{"compound": "amorphous SiO₂ with a surface OH density of 4.1 nm⁻²", "system": "Cl atom (in Cl2Si; bonded to Si; one of 2 alike) of reacted SiCl2 (inserted into a surface Si-O bond), coverage 0.69 per nm²", "method": "HSE06 ΔSCF on r2SCAN+rVV10 geometries", "remark": "its lab check passed, but had no case like this; one small patch, and a learned potential made the glass; the surface is metastable, as it has a lower form; other products may be lower", "chlorine 2p3/2 ionisation energy referred to the adsorbate-free surface's vacuum level after calibration against a single measured line [eV]": 205.52}
{"compound": "N₂H₄* + Cl* → NH₂NH* + HCl* on Mo(111)", "method": "rev-vdW-DF2", "remark": "freeing the products takes more than this barrier; a reactant or product has no intact minimum", "N–H distance in the transition state, breaking bond [Å]": 2.18, "TS H···Cl distance (bond formation) [Å]": 1.32, "ν_imag of the transition state (magnitude, slab frozen) [1/cm]": 321, "net adsorbate charge at the transition state from Bader analysis [e]": -0.59, "zero-point energy contribution to the forward activation barrier [eV]": -0.15}
{"compound": "low-density amorphous structure of InGaZnO₄ at 5.53 grams per cubic centimetre", "system": "Zn atom (bonded to 4 O at 1.89 to 2.06 Å), defect-free, quenched sample 3", "method": "DFT (r2SCAN)", "remark": "such values missed their lab check; a learned potential made the glass", "⁶⁷Zn C_Q [MHz]": -26.1, "EFG asymmetry parameter η": 0.06}
{"compound": "monoclinic HfO2", "space_group": "P21/c", "system": "C on O's site, on the O site with 4 Hf neighbours at a mean 2.20 Å, net spin 1 μB at charge -1 and 0 μB at charge -2", "method": "DFT (r2SCAN)", "remark": "one charge is never the lowest (negative U); the host also self-traps holes; such values missed their lab check", "full width at half maximum of the emission band at 0 K for hole capture at charge -2 [eV]": 0.48}
{"compound": "BH* → B* + H* on Ru(101̄5)", "method": "optB88-vdW//rev-vdW-DF2", "remark": "not checked against measurements", "energy of reaction with all species adsorbed separately [eV]": -0.25}
{"compound": "Si(100)-(2×1), with one H on each dimer atom", "system": "etch step Br2(g) → Br (on its neighbour Si) + Br (on the site's own Si), with the surface's Si-Si parted (the first reaction of Br2 near the Si-Si back bond of (*Si)2(*SiH)SiH), 1.18 nm² cell", "method": "HSE06-D3(BJ)//r2SCAN+rVV10", "remark": "not checked against measurements", "pre-reaction adsorption energy, negative for a bound state [eV]": -0.43, "reaction energy from the separated reactants to the product [eV]": -2.76}
{"compound": "reaction hfac* + O* → CF3C(O)CC(CF3)O* + OH* on Rh(111)", "system": "hfac: hexafluoroacetylacetonate", "method": "rev-vdW-DF2", "remark": "not checked against measurements", "energy of reaction with all species adsorbed separately [eV]": 0.48}
{"compound": "(0001) surface of β-Si₃N₄ covered by 6.0 NH₂ and 6.0 NH per nm²", "system": "reaction N-H* + Hf(OMe)4 → N-Hf(OMe)3* + MeOH (first ligand exchange), 1.50 nm² cell", "method": "r2SCAN+rVV10", "bond distance of the new Hf-N bond in the product state [Å]": 2.02}
{"compound": "fcc Rh(111) / one sheet of h-BN / fcc Rh(111) junction", "system": "listed from the bottom up, matched at 13:16:13 surface cells, strained by up to 1.8%, each crystal's close-packed rows turned from the last one's by 14° then 14°, the two leads aligned, taking the sheet's zigzag rows", "method": "r2SCAN + Landauer transport", "remark": "this method missed its lab check on sharp joins of pure metals; an idealized interface; a layer is distorted or partly rebuilt", "areal resistance [fΩ m²]": 2.08, "⟨R⟩, average electron reflection probability [%]": 82.0, "area-normalized Landauer conductance [×10¹⁵ S/m²]": 0.3942}
{"compound": "clean anatase TiO₂(101) surface", "system": "ordered monolayer of the phosphonic acid C12H11O3P (R-PO(OH)2 → RPO3H* + H*, R = biphenyl-4-yl, H* on a surface anion)", "method": "BEEF-vdW on rev-vdW-DF2 geometries", "remark": "this kind of calculation missed its lab check; at one density or more, not every molecule is bonded to the surface; at one density or more, protons moved, so the layer isn't quite the equation's product", "energetically most favorable coverage on a per-molecule basis (out of 2.58, 3.45 and 5.17) [molecules/nm²]": 3.45}